Simulation summary

DFT (PBEsol) run on HfSb2 (Pnnm), (010) surface, 3.7 Å film (remark: doubtful) finished: DOS near E_F (about ±0.2 eV) = 0.988 states/eV per atom
r2SCAN meta-GGA run on MgY₂Sc(110) slab (P4mm), 12.4 Å film finished: DOS near E_F (about ±0.2 eV) = 1.564 states/eV per atom
DFT (PBEsol) run on Y₈IrZn₂(110) slab (C2/m), 14.5 Å film finished: DOS near E_F (about ±0.2 eV) = 1.021 states/eV per atom
HISS run on Mn₂Fe₅Al(100) slab (I4/mmm), 5.8 Å film finished: DOS near E_F (about ±0.2 eV) = 0.190 states/eV per atom, DOS spin polarization near E_F = 44.53 %, largest on-site spin moment = 3.888 μ_B